Simulation summary

When the decomposition of cyclo[C(CH3)(SiCl3)CHCHCHCH]* to (MeCp)* + SiCl3* over Sc/Si-terminated ScSi(010) (axis convention c < a < b) is calculated with harmonic transition-state theory on RPBE//rev-vdW-DF2 (remark: the path may rise further; the barrier may be far too high, as the path may not begin at the reactant's lowest pose; only an estimate, as no saddle converged; the reactant is unbound in this method, so this means little), the lg(k_fwd/s⁻¹) at 200 °C is 10.3, the lg(k_fwd/s⁻¹) at 300 °C is 10.8 and the lg(k_fwd/s⁻¹) at 400 °C is 11.1. We ran DFT (r2SCAN) on AlSb (F-43m) with Te replacing 1.56% of the Sb atoms (2.7×10²⁰ cm⁻³) (periodic array of neutral dopants, at the undoped r2SCAN+rVV10 lattice, no spin-orbit coupling) (remark: not checked against measurements) and found that its folding-corrected band slope dE/dk at the Fermi surface relative to the undoped band's is 0.99, its spectral weight of the band crossing E_F after unfolding is 92 %, its Te-projected weight of the band at E_F is 3.1 % and its band weight on replaced host atom (undoped, at FS) is 0.9 %. We ran PW6B95-D3(BJ)//ωB97X-D3(BJ) on the pre-reactive complex for the protonolysis reaction Si(OCH3)4 + HCOOH → Si(OCH3)3(OCHO) + CH3OH in the gas phase (singlet) (remark: not checked against measurements) and found that its H(298 K) − ΣH(free reactants, 298 K) is -32.7 kJ mol⁻¹. When H2O2* → OOH* + H* on acac-precovered Rh(111) (1.9 acac/nm²) (1.57 nm² cell, acac: acetylacetonate) is calculated with RPBE//rev-vdW-DF2 (remark: any barrier to entering the layer is left out; only an estimate, as no saddle converged; a reactant or product has no intact minimum; further bonds break past the saddle), the TS energy vs. gas-phase reactant is 0.61 eV. When a scandium–titanium defect pair (ScHf–TiHf) in hafnium oxide (HfO2) (Pca21, no. 29) (charge 0, spin 1/2, about C1 symmetry) is calculated with hybrid DFT (HSE06) (remark: a lower, rearranged state exists; the electron may be partly the host's own), the total spin population on the Hf atoms is -0.01 electrons, the total spin population on the O atoms is 1.05 electrons, the total spin population on the Sc atoms is -0.01 electrons and the total spin population on the Ti atoms is -0.03 electrons. We ran PBEsol ΔSCF on r²SCAN+rVV10 geometries on a C atom (in C2H6N; bonded to 3 H and N; one of 2 alike) of reacted Hf(NMe2)4 (split into C6H17HfN3 (on N and Si), H (on N) and C2H6N (on Si)) on pristine β-Si3N4(10-10) (coverage 0.76 per nm²) (remark: its lab check passed, but had no case like this; other products may be lower) and found that its C 1s core ionization energy (relative to the vacuum level of the surface with no adsorbate, calibrated using one experimental peak) is 291.50 eV. When C on As's site next to Te on As's site in CuAu-I ordered InGaAs2 (P-4m2) (In and Ga in alternate (001) planes (the real alloy is mostly random), charge 0, Cs symmetry, atom: the defect's C, with 2 Ga and 2 In as neighbours) is calculated with DFT (r2SCAN), the on-site force constant along the stiffest axis (all other atoms fixed) is 13.6 eV/Å², the on-site force constant along the intermediate principal axis (all other atoms fixed) is 12.3 eV/Å² and the lowest eigenvalue of the single-atom Hessian (all other atoms frozen) is 11.3 eV/Å². When a bismuth substitutional on cadmium (BiCd) in zinc blende cadmium telluride (F-43m, no. 216) (charge +1, atom: Cd with 4 Te at 2.82 to 2.88 Å, 4.7 Å from the defect) is calculated with HSE06 ΔSCF on r²SCAN geometries (remark: such values missed their lab check, which had only other elements), the E_B(Cd 3d) − E_B(Cd 3d, perfect crystal) is 0.29 eV. When a Zn atom (bonded to 5 O; to 4 O without the defect; 2.61 Å from the defect) at interstitial H (charge +1; as a hydroxyl; nearest metals Ga at 2.2 Å, Zn at 2.4 Å, Zn at 2.6 Å, Ga at 2.9 Å and In at 2.9 Å) in a-In–Ga–Zn–O with cation ratio In:Ga:Zn = 2:1:3 is calculated with DFT (r2SCAN) (remark: not checked against measurements; a learned potential made the glass; without the cell's charged background, about 0.2 eV higher per unit of positive charge; with the core hole its sign may differ), the Zn 1s binding energy shift without final-state effects, relative to the Zn average in the defect-free film is -0.56 eV and the initial-state contribution to the Zn 1s binding energy shift, referenced to the same atom with no defect present is 0.09 eV. When an In atom (neighbours O at 2.10, 2.18, 2.23, 2.27 and 2.37 Å; H at 1.74 Å; nearest metal Zn at 3.14 Å; 1.74 Å from the defect) at interstitial H (charge -1; as H on metal; nearest metals In at 1.7 Å, In at 1.8 Å, In at 2.7 Å, Zn at 3.4 Å and Zn at 3.6 Å) in amorphous indium zinc oxide with an atomic In:Zn ratio of 5:1 is calculated with r²SCAN ΔSCF (remark: not checked against measurements; a learned potential made the glass; usually not the lowest form at this charge; without the cell's charged background, about 0.2 eV higher per unit of positive charge), the In 3d core-level shift (CLS) from the mean In binding energy in the pristine film is 0.07 eV. We ran PBE0-D3(BJ)//ωB97X-D3(BJ) on the gas-phase ligand exchange Ti(N(CH3)2)4 + Al(CH3)2Cl → Ti(N(CH3)2)3Cl + Al(N(CH3)2)(CH3)2 (remark: not checked against measurements) and found that its enthalpy change of the reaction at 298 K is -32.3 kJ mol⁻¹. We ran DFT (r2SCAN) on an O atom (bonded to 2 Ga and 1 Zn; 2.85 Å from the defect) at an O vacancy with one H 4.0 Å away (charge -1; as H on metal; the missing O was bonded to 1 Ga and 2 Zn; the metals nearest to the vacant site are Zn at 1.4 Å, Zn at 1.7 Å, Ga at 2.1 Å, Ga at 3.1 Å and Zn at 3.2 Å) in amorphous gallium zinc oxide with an atomic Ga:Zn ratio of 1:2 (remark: not checked against measurements; a learned potential made the glass; metals trap two of the electrons, and in HSE06 such forms are almost never as stable as charge +1; without the cell's charged background, about 0.2 eV higher per unit of positive charge; with the core hole its sign may differ) and found that its O 1s binding energy shift without final-state effects, relative to the O average in the defect-free film is 0.06 eV and its initial-state contribution to the O 1s binding energy shift, referenced to the same atom with no defect present is 0.06 eV.